With SevenNet-l3i5 (machine-learned potential), we obtain for a neutral platinum vacancy (site 3 of 5) in MoCoPt14 (P4/mmm) (32-site supercell, all Δμ = 0 relative to the elemental phases) an E_f of 0.8 eV.
Calculations on a neutral cadmium vacancy (site 1 of 5) in Cd5Zn2Te7 (R3m) (42-site supercell, all Δμ = 0 relative to the elemental phases) with DFT (r2SCAN) yield an E_f of 2.8 eV.
With r²SCAN+SOC, we obtain for neutral antisite silicon on the carbon sublattice (site 1 of 6) in Ta2NbSi3C6 (P3m1) (36-site supercell, all Δμ = 0 relative to the elemental phases) (remark: doubtful: it includes the strain energy of another functional's geometry) an E_f of 2.5 eV.
With PET-MAD-S 1.6 (machine-learned potential), we obtain for a neutral H interstitial in Au8Ag3In2 (Cmmm) (26-atom cell, from the pure elements) an E_f of 0.6 eV.
Calculations on a neutral oxygen vacancy (site 3 of 8) in ordered Ba0.25Sr0.75ZrO3 (Pm) (40-site supercell, all Δμ = 0 relative to the elemental phases) with DFT (PBEsol) yield an E_f of 6.7 eV.
Calculations on a neutral S vacancy (next to 4 Ni) in Ni6AgS8 (R-3) (30-atom cell, from the pure elements) with DFT (PBEsol) yield an E_f of 0.8 eV.
With DFT (PBEsol), we obtain for neutral antisite lanthanum on the iridium sublattice (site 3 of 3) in La2TiIr4P3 (P-4m2) (30-site supercell, all Δμ = 0 relative to the elemental phases) an E_f of 4.9 eV.
Calculations on neutral xenon at an interstitial site in Li10N3Br (P-6m2) (28-site supercell, all Δμ = 0 relative to the elemental phases) with SevenNet-l3i5 (machine-learned potential) yield an E_f of 2.9 eV.
Calculations on a neutral S-on-Se antisite in SnPtS3Se (Cm) (36-atom cell, from the pure elements) with r²SCAN+D3(BJ) yield an E_f of -0.3 eV.
Calculations on neutral antisite vanadium on the tantalum sublattice (site 1 of 2) in VTa2NbC4 (I-4m2) (32-site supercell, all Δμ = 0 relative to the elemental phases) with DFT (PBEsol) yield an E_f of 0.5 eV.
With rev-vdW-DF2, we obtain for a neutral N interstitial in Ti3Al (P63/mmc) (24-atom cell, Al-rich) (remark: doubtful: it includes the strain energy of another functional's geometry) an E_f of -4.0 eV.
With optB88-vdW, we obtain for neutral antisite platinum on the germanium sublattice (8-fold site) in ordered Pt3Ge1.5Si0.5 (C2/m) (30-site supercell, all Δμ = 0 relative to the elemental phases) (remark: doubtful: it includes the strain energy of another functional's geometry) an E_f of 0.3 eV.
Calculations on neutral oxygen at an interstitial site in Sc3InAl3N7 (Cm) (42-site supercell, all Δμ = 0 relative to the elemental phases) with DFT (PBEsol) yield an E_f of 0.1 eV.
With SevenNet-0 (machine-learned potential), we obtain for a neutral oxygen vacancy (2-fold site) in BaPbHf2O6 (Amm2) (30-site supercell, all Δμ = 0 relative to the elemental phases) an E_f of 5.8 eV.
With DFT-LDA, we obtain for neutral antisite tantalum on the hafnium sublattice in HfTaSe3Te (P3m1) (24-site supercell, all Δμ = 0 relative to the elemental phases) (remark: doubtful: it includes the strain energy of another functional's geometry) an E_f of 2.1 eV.
Calculations on a neutral Pd interstitial in Ti2Pd2InSb (Fdd2) (24-atom cell, from the pure elements) with r²SCAN+D3(BJ)-ATM (remark: doubtful: it includes the strain energy of another functional's geometry) yield an E_f of -0.1 eV.
Calculations on a neutral phosphorus vacancy in Pt4InP (P4/mmm) (24-site supercell, all Δμ = 0 relative to the elemental phases) with LAK (remark: doubtful: it includes the strain energy of another functional's geometry) yield an E_f of 2.1 eV.
Calculations on a neutral tin vacancy (site 7 of 7) in Sn7Ge4Si (P3m1) (36-site supercell, all Δμ = 0 relative to the elemental phases) with r²SCAN+SOC (remark: doubtful: it includes the strain energy of another functional's geometry) yield an E_f of 2.8 eV.
Calculations on a neutral indium vacancy (12-fold site) in LaRuIn5 (P4/mmm) (28-site supercell, all Δμ = 0 relative to the elemental phases) with DFT (r2SCAN) yield an E_f of 1.7 eV.
With DFT (PBEsol), we obtain for neutral antisite carbon on the boron sublattice in PuB2C (R-3m) (24-site supercell, all Δμ = 0 relative to the elemental phases) an E_f of 0.6 eV.
With SevenNet-l3i5 (machine-learned potential), we obtain for a neutral tin vacancy (site 1 of 4) in ordered Sn6Ge0.5Si0.5O8 (P3m1) (30-site supercell, all Δμ = 0 relative to the elemental phases) an E_f of 2.7 eV.
Calculations on a neutral S vacancy (site 3 of 3) in CdS (R3m) (24-atom cell, S-rich) with DFT-LDA (remark: doubtful: it includes the strain energy of another functional's geometry) yield an E_f of 3.5 eV.
With DFT (r2SCAN), we obtain for a neutral nitrogen vacancy (site 1 of 2) in Hf8C3N3S2 (P-3m1) (48-site supercell, all Δμ = 0 relative to the elemental phases) (remark: doubtful) an E_f of 3.5 eV.
With DFT (PBEsol), we obtain for neutral antisite indium on the titanium sublattice in TiRuRhIn (F-43m) (32-site supercell, all Δμ = 0 relative to the elemental phases) an E_f of 1.6 eV.